Task: estimate the vdW-DF2 result for Hf incorporated on the Sb sublattice (Hf_Sb) in SbFeO2F2 [C2/c, #15] (1 out of 6) (remark: doubtful: it includes the strain energy of another functional's geometry).
Answer: substitutional energy -5.4 eV

Task: estimate the r²SCAN result for Zr incorporated on the Hf sublattice (Zr_Hf) in Hf-V-Fe compound Hf2V3Fe [R-3m, #166] (1 out of 8).
Answer: substitutional energy 0.2 eV

Task: estimate the GGA-PBEsol result for Bi incorporated on the Hg sublattice (Bi_Hg) in cinnabar-type HgSe (1 out of 12).
Answer: substitutional energy 0.3 eV

Q: What does BEEF-vdW give for Fe incorporated on the Pd sublattice (Fe_Pd) (site 2 of 2) in TiAl3-type Pd3In [I4/mmm, #139] (1 out of 24) (remark: doubtful: it includes the strain energy of another functional's geometry)?
A: The substitutional energy is 1.0 eV.

Q: What does rev-vdW-DF2 give for Ge incorporated on the Al sublattice (Ge_Al) in Ti2MnPt2CuAl2 [P-4m2, #115] (1 out of 8) (remark: doubtful: it includes the strain energy of another functional's geometry)?
A: The substitutional energy is 1.4 eV.

Task: estimate the HSE result for Zr incorporated on the In sublattice (Zr_In) in thortveitite-type In2Ge2O7 (1 out of 6) (remark: doubtful: it includes the strain energy of another functional's geometry).
Answer: substitutional energy -4.0 eV

Task: estimate the PET-OMat-S (machine-learned potential) result for Mg incorporated on the In sublattice (Mg_In) (site 2 of 2) in Pd-In compound PdIn [P6/mmm, #191] (1 out of 18).
Answer: substitutional energy -0.2 eV

Q: What does SevenNet-0 (machine-learned potential) give for Zn incorporated on the Si sublattice (Zn_Si) in barium copper aluminum silicide BaCuAlSi2 [I-4m2, #119] (1 out of 10)?
A: The substitutional energy is 0.2 eV.

Task: estimate the r²SCAN result for Cd incorporated on the Zn sublattice (Cd_Zn) (next to 3 S and 1 Se) in Zn3S2Se [P6_3mc, #186] (1 out of 24).
Answer: substitutional energy 0.4 eV

Task: estimate the GGA-PBEsol result for Fe incorporated on the Cr sublattice (Fe_Cr) (site 1 of 2) in chromium bismuth selenide Cr4BiSe8 [R-3m, #166] (1 out of 8).
Answer: substitutional energy 0.8 eV

Task: estimate the PET-OMAD-S (machine-learned potential) result for Nb incorporated on the Ta sublattice (Nb_Ta) in hafnium tantalum nitride HfTaN [P4/nmm, #129] (1 out of 8).
Answer: substitutional energy 0.0 eV

Q: What does rVV10 give for In incorporated on the Y sublattice (In_Y) (site 3 of 3) in yttrium scandium nitride Y5ScN6 [C2/m, #12] (1 out of 15) (remark: doubtful: it includes the strain energy of another functional's geometry)?
A: The substitutional energy is 4.2 eV.

Task: estimate the GGA-PBEsol result for O substituting for F in CaTiF6 [Fm-3m] (1 in 24).
Answer: substitutional energy 4.1 eV

Task: estimate the HSE06+D3(BJ) result for Ta incorporated on the Zr sublattice (Ta_Zr) (site 2 of 2) in zirconium tungsten molybdenum sulfide Zr2WMoS8 [Pm, #6] (1 out of 8) (remark: doubtful: it includes the strain energy of another functional's geometry).
Answer: substitutional energy 0.6 eV

Q: What does r²SCAN+SOC give for Cd incorporated on the Al sublattice (Cd_Al) (site 2 of 4) in aluminum hafnium zirconium carbide Al4HfZr2C6 [R3m, #160] (1 out of 16) (remark: doubtful: it includes the strain energy of another functional's geometry)?
A: The substitutional energy is 3.4 eV.

Q: What does MS1 give for Hf incorporated on the Zr sublattice (Hf_Zr) (8-fold site) in Zr5Ge3O [P-31m, #162] (1 out of 30) (remark: doubtful: it includes the strain energy of another functional's geometry)?
A: The substitutional energy is 0.2 eV.

Q: What does r²SCAN give for Lu incorporated on the Pd sublattice (Lu_Pd) in pyrite-type PdSe2 (1 out of 8)?
A: The substitutional energy is -2.8 eV.

Task: estimate the GGA-PBEsol result for Pd incorporated on the Ni sublattice (Pd_Ni) (site 2 of 4) in Rh-Co-Ni compound RhCo5Ni4 [P1, #1] (1 out of 12).
Answer: substitutional energy 0.3 eV

Task: estimate the r²SCAN result for Ag incorporated on the Mg sublattice (Ag_Mg) (site 2 of 3) in magnesium zinc oxide MgZnO2 [P3m1, #156] (1 out of 9).
Answer: substitutional energy 6.8 eV

Q: What does PET-OMAD-S+D3(BJ) (machine-learned potential) give for Ge incorporated on the Sb sublattice (Ge_Sb) in InAl3P2Sb2 [Cmm2, #35] (1 out of 8)?
A: The substitutional energy is 0.5 eV.

Q: What does optB88-vdW give for Co incorporated on the Ni sublattice (Co_Ni) in copper nickel phosphide CuNiP [F-43m, #216] (1 out of 8) (remark: doubtful: it includes the strain energy of another functional's geometry)?
A: The substitutional energy is 0.1 eV.

Q: What does r²SCAN+rVV10+SOC give for Ag substituting for Si in Cu2ZnSiSe4 [Pmn21] (1 in 4) (remark: doubtful: it includes the strain energy of another functional's geometry)?
A: The substitutional energy is 2.1 eV.

Task: estimate the HSE result for S substituting for O (site 3 of 8) in Mg7ZnO8 [Cm] (1 in 32) (remark: doubtful: it includes the strain energy of another functional's geometry).
Answer: substitutional energy 3.0 eV

Task: estimate the OFR2 result for Cd incorporated on the Al sublattice (Cd_Al) in G-phase MnAl12 (1 out of 24) (remark: doubtful: it includes the strain energy of another functional's geometry).
Answer: substitutional energy 0.7 eV

Q: What does r²SCAN+SOC give for I substituting for Se in Pd5HgSe [P4/mmm] (1 in 4) (remark: doubtful: it includes the strain energy of another functional's geometry)?
A: The substitutional energy is 1.4 eV.

Task: estimate the TM result for Ca incorporated on the Mo sublattice (Ca_Mo) in cubic BaMoO3 (1 out of 8) (remark: doubtful: it includes the strain energy of another functional's geometry).
Answer: substitutional energy -2.0 eV

Q: What does MS0 give for Mg substituting for Ca in Ca2SnO4 [Pbam] (1 in 8) (remark: doubtful: it includes the strain energy of another functional's geometry)?
A: The substitutional energy is 1.3 eV.

Task: estimate the r²SCAN result for Zn substituting for Au (site 3 of 4) in Au4Ga3Sb3 [P3m1] (1 in 12).
Answer: substitutional energy 0.6 eV

Task: estimate the HSE result for Sn incorporated on the Al sublattice (Sn_Al) in titanium aluminum carbide Ti3AlC [R-3m, #166] (1 out of 7).
Answer: substitutional energy 0.1 eV

Q: What does DFT-LDA give for Sn substituting for Al (site 2 of 2) in D022 VAl3 [I4/mmm] (1 in 27) (remark: doubtful: it includes the strain energy of another functional's geometry)?
A: The substitutional energy is 1.1 eV.

Task: estimate the r²SCAN+SOC result for Cu substituting for Au in Sr8RhAu2 [C2/m] (1 in 6) (remark: doubtful: it includes the strain energy of another functional's geometry).
Answer: substitutional energy 1.9 eV

Q: What does r²SCAN+SOC give for Al incorporated on the Si sublattice (Al_Si) in Hf4SiN2 [Cmcm, #63] (1 out of 4) (remark: doubtful: it includes the strain energy of another functional's geometry)?
A: The substitutional energy is 1.0 eV.